- one Ta atom on free-standing 1L 1H-MoS2 with a 21.8°-misoriented 5-7 tilt boundary with Mo-Mo bonds, initial adsorption site, periodic layer of 120 atoms per supercell: r²SCAN+rVV10 (remark: the cell has a second, opposite boundary) absolute HOMO level on the vacuum scale, atom side -5.37 eV, energy of the lowest unoccupied state referenced to the atom-side vacuum level -5.07 eV
- InGaZnO4 [P2/m], W on In's site next to a vacancy of In, Ga and Zn ordered in rows, charge +2, spin 1, on the In site with 6 O at a mean 2.19 Å and the In site with 6 O at a mean 2.19 Å, about C2 symmetry: r²SCAN on HSE06 geometries total spin-up minus spin-down population of the Ga atoms -0.01 electrons, total spin-up minus spin-down population of the In atoms -0.02 electrons, total spin-up minus spin-down population of the O atoms 1.95 electrons, total spin-up minus spin-down population of the W atoms 0.00 electrons, total spin-up minus spin-down population of the Zn atoms 0.09 electrons
- a-SiO2 with an OH site density of 4.1 sites/nm², (cyclopentadienyl)tris(dimethylamido)hafnium adsorbed on a full inhibitor layer of (dimethylamino)trimethylsilane (bound by SiMe3(NMe2) + H* → SiC3H9* + C2H7N; 2.8 per nm²), lateral cell area 1.45 nm², under 10 Pa of gas: transition-state theory on ωB97M-V//r²SCAN+rVV10 (remark: not checked against measurements; one patch of a glass that a learned potential made; the slab has a lower form; with estimated vibrations) log10(equilibrium coverage) of the molecularly adsorbed species at 250 °C, as a fraction of sites and with reactions neglected -8.8
- gaseous Me2C=CH2, name: isobutene: ωB97M-V//ωB97X-D3(BJ) C 2p character of the orbital vacated on vertical ionization 87 %, H 1s character of the orbital vacated on vertical ionization 11 %, r_rms of the orbital vacated on vertical ionisation 1.5 Å
- clean (0001) facet of Ru, reaction Ru(EtCp)(dmpd) → C14H19Ru* + H* (by C-H scission; Ru(EtCp)(dmpd) = (2,4-dimethylpentadienyl)(ethylcyclopentadienyl)ruthenium) at a full inhibitor layer of 3-hexyne (bound by hexyne → C6H9* + ½ H2; 3.2 per nm²), 1.57 nm² surface unit cell: r²SCAN+rVV10 Bader charge of the reacting Ru atom at the transition state 0.10 e, Bader charge of the reacting C atom at the transition state -0.16 e, Bader charge of the reacting H atom at the transition state -0.10 e
- HfZrO4 [No. 65], Zn interstitial (Zn_i): HSE06 hybrid DFT (remark: a lower state may be missing; a less sure level; a charge may not be stable; this method missed its lab check on levels) zero-phonon transition energy for hole capture by the q = +1 defect 5.09 eV, reorganization energy for hole capture by the q = +1 defect 0.96 eV, average vibrational quantum for hole capture by a center of charge +1 76 meV, lower-bound Huang-Rhys factor for capture of a hole by the defect with charge +1 12.6, classical barrier for nonradiative hole capture in charge state +1 4.46 eV, peak emission energy Eem for hole capture at charge +1 (if radiative) 4.13 eV
- Mo(CH2CHCH2)Cp(CO)2 adsorbed on Mo(110) precovered with 4.6 NH per nm², 1.75 nm² surface supercell: r²SCAN+rVV10//rev-vdW-DF2 (remark: the same calculation in rev-vdW-DF2 missed its lab check on clean surfaces; it may split as it lands) change in adsorbate binding energy from the clean surface (positive = weakened, negative = strengthened) 0.49 eV
- gas-phase dissociative ionization e⁻ + SiF3(NMe2) → SiF3 + NMe2⁺ + 2 e⁻: B2GP-PLYP-D3(BJ)//ωB97X-D3(BJ) (remark: not checked against measurements; a ground state's spin is unsure; the ion is taken intact, though it has a lower isomer) thermochemical onset at 0 K 13.31 eV